Computed values

HSE06-D3(BJ)//r2SCAN+rVV10 run on a-SiO2 slab with 4.1 surface OH per nm², reaction O-H* + Ru(cymene)(chd) → O-Ru(chd)(cymene·H)* (Ru(cymene)(chd) = (1,3-cyclohexadiene)(p-cymene)ruthenium) at a full inhibitor layer of (dimethylamino)trimethylsilane (bound by SiMe3(NMe2) + H* → SiC3H9* + C2H7N; 2.8 per nm²), A = 1.45 nm² per cell (remark: not checked against measurements; from a constrained structure, not a true saddle; includes a rearrangement of the surface; one patch of a glass that a learned potential made; the slab has a lower form) finished: TS energy relative to separated reactants = 4.22 eV, activation energy from the adsorbed state = 4.95 eV, change in transition-state energy due to the inhibitor (inhibited − uninhibited, most favorable site on each) = 3.86 eV
r2SCAN+rVV10 run on a-Al2O3 slab with 7.2 surface OH per nm², reaction O-H* + MoO2Cl2 → O-MoO2Cl* + HCl at a full inhibitor layer of phenol (bound by phenol + OH* → C6H5O* + H2O; 3.6 per nm²), less one molecule per cell,, A = 1.11 nm² per cell (remark: not checked against measurements; one patch of a glass that a learned potential made; the slab has a lower form) finished: TS energy relative to separated reactants = -0.05 eV, activation energy from the adsorbed state = 1.02 eV, final-state energy with products adsorbed, relative to reactants at infinite separation = -0.46 eV, ΔE, separated reactants → separated products = -0.02 eV
RPBE//r2SCAN+rVV10 run on clean Ru(0001), reaction C6H9* + H2 → hexyne + H* at a full inhibitor layer of 3-hexyne (bound by hexyne → C6H9* + ½ H2; 3.2 per nm²), A = 1.57 nm² per cell (remark: r2SCAN+rVV10 missed its lab check on layers' densities and losses; a barrierless path may exist; a higher saddle may lie on the way) finished: TS energy relative to separated reactants = 0.00 eV, maximum barrier from a local minimum on the reaction path = 0.43 eV
rev-vdW-DF2//r2SCAN+rVV10 run on amorphous HfO2 with 6.7 OH per nm², reaction [C6H5S]* + Hf(NMe2)4 → NMe2* + [C6H5S]Hf(NMe2)3 (Hf(NMe2)4 = tetrakis(dimethylamido)hafnium) at a full inhibitor layer of benzenethiol (bound by PhSH + OH* → C6H5S* + H2O; 4.2 per nm²), less one molecule per cell,, 1.19 nm² cell (remark: not checked against measurements; from a constrained structure, not a true saddle; one patch of a glass that a learned potential made; the true top may be higher) finished: TS energy relative to separated reactants = -0.49 eV, activation energy from the adsorbed state = 0.25 eV